Calculated properties

Within B3LYP-D4/C-PCM, the aqueous cleavage of the Si-H bond of SiH-H on an edge of a ten-atom cage cut from silicon and capped with H, as on a (100) face (a cluster model of silicon) by F⁻ with NH4⁺ (3 more waters included explicitly, 1 mol dm⁻³ etchant with its components already associated, proceeds directly with no adduct) (remark: this method missed its lab check; a lower path may exist) is found to have a rise in G at 25 °C evaluated between the same two points as the ωB97M-V barrier of 112.6 kJ mol⁻¹.

W-O bond breaking by HF2⁻(aq) in WO3 modeled as a WO2(OH)-OWO2OH cluster (extra explicit waters: 6, etchant: 1 M, path: new group binds to the metal first) was studied in B3LYP-D4/C-PCM (remark: this method missed its lab check; the metal has fewer neighbors than in many solids, so may react far more easily than its film; the metal may hold too few waters; ωB97M-V's barriers on metals are below measured ones; forms with a further bridge, which can be much lower, were left out), where its rise in G at 25 °C evaluated between the same two points as the ωB97M-V barrier equals 61.5 kJ mol⁻¹.

Within B3LYP-D4/C-PCM, the aqueous cleavage of the Si-Si bond of SiH2-Si on an edge of a ten-atom silicon cage capped with H, as on a (100) face (a cluster model of silicon), by water (helped by H3PO4) (with 3 extra water molecules treated explicitly, 1 mol L⁻¹ etchant, direct pathway involving no adduct) (remark: this method missed its lab check) is found to have a rise in G at 25 °C evaluated between the same two points as the ωB97M-V barrier of 152.5 kJ mol⁻¹.

the aqueous cleavage of the Mo-O bond of MoO2(OH)-OMoO2OH (a cluster model of MoO3) by oxalic acid (3 further explicit waters, etchant at 1 mol/L, a path on which the metal first binds the new group) was studied in B3LYP-D4/C-PCM (remark: this method missed its lab check; rough, as its top isn't a saddle; the metal has fewer neighbors than in many solids, so may react far more easily than its film; the metal may hold too few waters; ωB97M-V's barriers on metals are below measured ones; forms with a further bridge, which can be much lower, were left out), where its rise in G at 25 °C evaluated between the same two points as the ωB97M-V barrier equals 40.2 kJ mol⁻¹.

the aqueous cleavage of the Si-O bond of Si(OH)3-OC2H5 (a cluster model of deposited SiO2) by H3PO4 (3 further explicit waters, etchant at 1 mol/L, associative path) was studied in B3LYP-D4/C-PCM (remark: this method missed its lab check), where its rise in G at 25 °C evaluated between the same two points as the ωB97M-V barrier equals 63.7 kJ mol⁻¹.

Within B3LYP-D4/C-PCM, the hydrolytic cleavage of the Si-C bond in aqueous Si(OH)3-CH3 (a cluster representing a low-k OSG dielectric) (direct reaction in pure water with 2 more waters included explicitly, no intermediate adduct) (remark: this method missed its lab check) is found to have a rise in G at 25 °C evaluated between the same two points as the ωB97M-V barrier of 228.9 kJ mol⁻¹.

the aqueous cleavage of the Si-O bond of Si(CH3)2-O in the ring Si(CH3)2O(SiH2O)2 (a cluster model of a low-k organosilicate) by HF with H3O⁺ (3 more waters included explicitly, 1 mol dm⁻³ etchant with its components already associated, proceeds directly with no adduct) was studied in B3LYP-D4/C-PCM (remark: this method missed its lab check), where its rise in G at 25 °C evaluated between the same two points as the ωB97M-V barrier equals 95.1 kJ mol⁻¹.

HO2⁻-mediated oxidation of the Si-Si bond of SiH3-SiH3 (cluster model for Si) in water (2 more waters included explicitly, 1 mol dm⁻³ etchant, oxidation proceeds stepwise) was studied in B3LYP-D4/C-PCM (remark: this method missed its lab check), where its rise in G at 25 °C evaluated between the same two points as the ωB97M-V barrier equals 61.6 kJ mol⁻¹.

Within B3LYP-D4/C-PCM, the aqueous cleavage of the Si-C bond of Si(OH)2-CH2 in the ring Si(OH)2CH2(SiH2CH2)2 (a cluster model of SiC or SiCO) by HF2⁻ (3 extra explicit H2O, [etchant] = 1 M, associative pathway) (remark: this method missed its lab check) is found to have a rise in G at 25 °C evaluated between the same two points as the ωB97M-V barrier of 172.2 kJ mol⁻¹.

Within B3LYP-D4/C-PCM, the aqueous cleavage of the Si-H bond of SiH-H on an edge of a ten-atom cage cut from silicon and capped with H, as on a (100) face (a cluster model of silicon) by water (helped by H3PO4) (with 3 extra water molecules treated explicitly, 1 mol L⁻¹ etchant, direct pathway involving no adduct) (remark: this method missed its lab check) is found to have a rise in G at 25 °C evaluated between the same two points as the ωB97M-V barrier of 142.5 kJ mol⁻¹.

Within B3LYP-D4/C-PCM, Hf silicate Hf-O scission by HF2⁻ (HfF3-OSi(OH)3 cluster, aqueous phase) (extra explicit waters: 3, etchant: 1 M, path: new group binds to the metal first) (remark: this method missed its lab check; the metal has fewer neighbors than in many solids, so may react far more easily than its film; the metal may hold too few waters; ωB97M-V's barriers on metals are below measured ones; forms with a further bridge, which can be much lower, were left out) is found to have a rise in G at 25 °C evaluated between the same two points as the ωB97M-V barrier of 43.9 kJ mol⁻¹.

Within B3LYP-D4/C-PCM, the aqueous cleavage of the Ti-O bond of Ti(OH)2F-OTi(OH)3 (a cluster model of TiO2) by HCl (3 further explicit waters, etchant at 1 mol/L, its parts already together, a path on which the metal first binds the new group) (remark: this method missed its lab check; a lower path may exist; the metal has fewer neighbors than in many solids, so may react far more easily than its film; the metal may hold too few waters; ωB97M-V's barriers on metals are below measured ones; forms with a further bridge, which can be much lower, were left out) is found to have a rise in G at 25 °C evaluated between the same two points as the ωB97M-V barrier of 47.7 kJ mol⁻¹.

Si-N bond scission by aqueous HF in Si(OH)3-NH2 (a model cluster for Si3N4) (1 further explicit water, etchant at 1 mol/L, associative path) was studied in B3LYP-D4/C-PCM (remark: this method missed its lab check; another of the molecules may react from a side branch more easily; ωB97M-V's Si-N barriers are far below those from measured etch rates), where its rise in G at 25 °C evaluated between the same two points as the ωB97M-V barrier equals 27.4 kJ mol⁻¹.

the SiF3-BH3⁻ Si-B bond cleaved by HF2⁻ in water (cluster model of boron-doped silicon) (3 extra explicit H2O, [etchant] = 1 M, associative pathway) was studied in B3LYP-D4/C-PCM (remark: this method missed its lab check; continuum solvation is poor at so high a charge), where its rise in G at 25 °C evaluated between the same two points as the ωB97M-V barrier equals 125.3 kJ mol⁻¹.

the cleavage of the Ge-H bond of GeH2(GeH3)-H (a cluster model of germanium) by HF2⁻ with NH4⁺ in aqueous solution (3 more waters included explicitly, 1 mol dm⁻³ etchant with its components already associated, proceeds directly with no adduct) was studied in B3LYP-D4/C-PCM (remark: this method missed its lab check; ωB97M-V's barriers for Ge and SiGe are far above those from measured etch rates), where its rise in G at 25 °C evaluated between the same two points as the ωB97M-V barrier equals 131.3 kJ mol⁻¹.

Within B3LYP-D4/C-PCM, HF-induced Si–Si bond breaking in the water-solvated silicon model cluster SiH3-SiH3 (6 extra explicit H2O, [etchant] = 1 M, associative pathway) (remark: this method missed its lab check) is found to have a rise in G at 25 °C evaluated between the same two points as the ωB97M-V barrier of 117.2 kJ mol⁻¹.

Within B3LYP-D4/C-PCM, water-induced Ge–Si bond scission in aqueous Ge(SiH3)(OH)2-SiH3 (a molecular model of SiGe) (+4 explicit H2O, pure H2O, associative) (remark: this method missed its lab check; ωB97M-V's barriers for Ge and SiGe are far above those from measured etch rates) is found to have a rise in G at 25 °C evaluated between the same two points as the ωB97M-V barrier of 152.3 kJ mol⁻¹.

Within B3LYP-D4/C-PCM, the rupture by the aqueous OH⁻ anion of the silicon-silicon bond in the Si(OSiH3)(SiH3)2-SiH3 cluster used to model silicon covered by its native oxide (3 extra explicit H2O, [etchant] = 1 M, associative pathway) (remark: this method missed its lab check) is found to have a rise in G at 25 °C evaluated between the same two points as the ωB97M-V barrier of 41.4 kJ mol⁻¹.

H3PO4-aided aqueous hydrolysis of Si-O in Si(CH2CH2CF3)(OH)2-OSiH3, a cluster model of a low-κ film or a silane monolayer (3 extra explicit H2O, [etchant] = 1 M, associative pathway) was studied in B3LYP-D4/C-PCM (remark: this method missed its lab check), where its rise in G at 25 °C evaluated between the same two points as the ωB97M-V barrier equals 99.6 kJ mol⁻¹.

the aqueous cleavage of the Ge-Ge bond of GeH(GeH3)(OH)-GeH3 (a cluster model of germanium) by NH2O⁻ (3 further explicit waters, etchant at 1 mol/L, associative path) was studied in B3LYP-D4/C-PCM (remark: this method missed its lab check; ωB97M-V's barriers for Ge and SiGe are far above those from measured etch rates), where its rise in G at 25 °C evaluated between the same two points as the ωB97M-V barrier equals 77.2 kJ mol⁻¹.

F⁻-induced Si–O bond scission in the SiO2 model cluster Si(OH)2F-OSiH3 in water (6 extra explicit H2O, [etchant] = 1 M, associative pathway) was studied in B3LYP-D4/C-PCM (remark: this method missed its lab check), where its rise in G at 25 °C evaluated between the same two points as the ωB97M-V barrier equals 54.2 kJ mol⁻¹.

H3PO4-mediated Ge–O bond cleavage in Ge(GeH3)3–OGeH3 in water, a cluster model of germanium's native oxide (3 extra explicit H2O, [etchant] = 1 M, associative pathway) was studied in B3LYP-D4/C-PCM (remark: this method missed its lab check), where its rise in G at 25 °C evaluated between the same two points as the ωB97M-V barrier equals 46.3 kJ mol⁻¹.